Compound; Symmetry; System; Theory; Remark; Result
Mo3W5; Im-3m; on the lattice of Nb3W5; DFT (PBEsol); -; density of states within about 0.2 eV of the Fermi level 0.543 states/eV per atom
TaPtS2Se2; Cm; -; optB88-vdW; -; density of states within about 0.2 eV of the Fermi level 0.580 states/eV per atom
monoclinic ordered Sn0.5Ge0.5Si2C2; Cm, no. 8; pressure: 12 GPa; HSE06 hybrid DFT; -; density of states within about 0.2 eV of the Fermi level 0.058 states/eV per atom
rhombohedral CrCu2Br6; R3, no. 146; with the lattice vectors of Cu2CrCl6; rev-vdW-DF2+SOC; -; "density of states within about 0.2 eV of the Fermi level 0.601 states/eV per atom; largest spin moment on one atom 2.772 μB; largest orbital moment on one atom, in size 0.016 μB"
PtCu4Ni2; P-1; -; SCAN+rVV10; -; density of states within about 0.2 eV of the Fermi level 0.706 states/eV per atom
trigonal TcCs2F6; P-3m1, no. 164; +1.5% [1-100]/[0001] shear strain; r2SCAN meta-GGA; doubtful: the average over energy may be far from the value at the Fermi level itself, and can even change the other way; density of states within about 0.2 eV of the Fermi level 1.828 states/eV per atom
orthorhombic Ru2Co; Cmcm, no. 63; -; DFT (PBEsol); -; "density of states within about 0.2 eV of the Fermi level 1.245 states/eV per atom; shear modulus (Hill average) 181.7 GPa; Young's modulus (Hill average) 458.5 GPa; Poisson's ratio (Hill average) 0.262; longitudinal speed of sound in a polycrystal 6.921 km/s; transverse speed of sound in a polycrystal 3.933 km/s"
tetragonal LiPt8; I4/mmm, no. 139; with the lattice vectors of Pt8Cu; r2SCAN meta-GGA; -; "density of states within about 0.2 eV of the Fermi level 0.905 states/eV per atom; shear modulus (Hill average) 90.83 GPa; Young's modulus (Hill average) 241.3 GPa; elastic constant C11 368.1 GPa; elastic constant C12 145.0 GPa; elastic constant C13 190.2 GPa"
cubic PbCuDy; F-43m, no. 216; -; HSE06 hybrid DFT; -; "density of states within about 0.2 eV of the Fermi level 2.245 states/eV per atom; spin polarisation near the Fermi level -94.61 %; largest spin moment on one atom 4.970 μB"
L12 Co3V; -; -; r2SCAN+SOC; -; density of states within about 0.2 eV of the Fermi level 0.662 states/eV per atom
hexagonal AlRuZr4C2; P-6m2, no. 187; -; WC; -; density of states within about 0.2 eV of the Fermi level 0.623 states/eV per atom
Pd6Cd; R-3; on the lattice of Pd6In; DFT (PBEsol); -; density of states within about 0.2 eV of the Fermi level 1.049 states/eV per atom